First-principles data

1. WTa2 [P-1, no. 2]: MACE-MPA-0 (machine-learned potential) (remark: without LO-TO splitting) highest-frequency Γ mode without LO–TO splitting 164 1/cm
2. CsIF6 (cesium hexafluoroiodate(V)) [R-3, no. 148]: r²SCAN (remark: without LO-TO splitting) highest-frequency Γ mode without LO–TO splitting 565 1/cm
3. IrPd [P-6m2, no. 187]: HSE12 calculated E_gap 0.00 eV
4. Cr3Si-type Ta3Pt: HISS mean atomic volume 17.1 Å3/atom